Formula & Space group & Functional & Magnetization M [μB/atom] \\
\hline
Li2Mg12InGaS16 & P4/mmm & r²SCAN & 0.00 \\
Mg2SnSe3 & C2/c & r²SCAN & 0.00 \\
Mg2HgSe3 & Cc & r²SCAN+rVV10 & 0.00 \\
hexagonal La1 Mo1 Nb3 S14 W3 & P$\bar{6}$ & r²SCAN+rVV10 & 0.00 \\